DFT results

intermetallic PdAgZnAl (P4/nmm) was studied in r²SCAN (remark: doubtful), where its energy relative to the F-43m order equals -15.58 meV/atom.